We ran DFT (PBE) on orthorhombic ordered Cd0.25Hg0.25Mg0.5Se (Pmm2) (under +4.5% shear between [010] and [100]) and found that its average distance from each atom to its closest neighbor is 2.623 Å, its shortest Cd–neighbor distance in the first coordination shell is 2.680 Å and its largest Cd–ligand distance in the first coordination shell is 2.680 Å.
When tetragonal IrCo2Ag (P4/mmm) (lattice fixed to that of TaCo2Ag) is calculated with DFT (PBE), the average distance from each atom to its closest neighbor is 2.626 Å and the mean bond length between the Ir site and its 12 nearest neighbours is 2.698 Å.
We ran DFT (PBE) on orthorhombic W2MoO9 (Cmmm) (+2% [100] uniaxial strain, lateral dimensions fixed) and found that its average distance from each atom to its closest neighbor is 1.923 Å, its shortest Mo–neighbor distance in the first coordination shell is 1.915 Å and its largest Mo–ligand distance in the first coordination shell is 1.921 Å.
When trigonal ordered MoSe1.5Te0.5 (P3m1) (+2.4% biaxial strain in (0001), no Poisson relaxation) is calculated with PBE+D3(BJ), the average distance from each atom to its closest neighbor is 2.580 Å, the shortest Te–neighbor distance in the first coordination shell is 2.715 Å and the largest Te–ligand distance in the first coordination shell is 2.715 Å.
When orthorhombic ordered Ta0.25Nb0.75P (Pmm2) (+2.4% biaxial strain in (010), no Poisson relaxation) is calculated with r2SCAN meta-GGA, the average distance from each atom to its closest neighbor is 2.573 Å, the shortest Ta–neighbor distance in the first coordination shell is 2.562 Å and the largest Ta–ligand distance in the first coordination shell is 2.576 Å.
We ran DFT (PBEsol) on ScMoC2 (P63/mmc) (on the lattice of ScCrC2) and found that its average distance from each atom to its closest neighbor is 2.066 Å and its mean bond length between the Mo site and its 6 nearest neighbours is 2.100 Å.
When cubic K3TeF (Pm-3m) (+2.4% biaxial strain in (001), no Poisson relaxation) is calculated with DFT (PBEsol), the average distance from each atom to its closest neighbor is 2.861 Å, the shortest F–neighbor distance in the first coordination shell is 2.611 Å and the largest F–ligand distance in the first coordination shell is 2.674 Å.
When trigonal ordered In0.5Ga0.5As (P3m1) (lattice fixed to that of InGaSb2) is calculated with r2SCAN meta-GGA, the average distance from each atom to its closest neighbor is 2.699 Å and the mean bond length between the As site and its 4 nearest neighbours is 2.751 Å.
We ran DFT (PBEsol) on FeB-type YNi (Pnma) (+2.25% biaxial strain in the (100) plane, other dimensions held) and found that its average distance from each atom to its closest neighbor is 2.688 Å, its shortest Ni–neighbor distance in the first coordination shell is 2.515 Å and its largest Ni–ligand distance in the first coordination shell is 2.515 Å.
When Zr6CN3 (R3) (+2.25% uniaxial strain along [0001], other dimensions held) is calculated with DFT (PBE), the average distance from each atom to its closest neighbor is 2.295 Å, the shortest Zr–neighbor distance in the first coordination shell is 2.289 Å and the largest Zr–ligand distance in the first coordination shell is 2.341 Å.
When trigonal ordered W0.5Mo0.5STe (P3m1) (under +4.5% shear between [1-100] and [0001]) is calculated with PBE+D3(BJ), the average distance from each atom to its closest neighbor is 2.538 Å, the shortest S–neighbor distance in the first coordination shell is 2.416 Å and the largest S–ligand distance in the first coordination shell is 2.443 Å.
When NaCl-type SnS (lattice fixed to that of PbS) is calculated with DFT (PBEsol), the average distance from each atom to its closest neighbor is 2.950 Å and the mean bond length between the Sn site and its 6 nearest neighbours is 2.950 Å.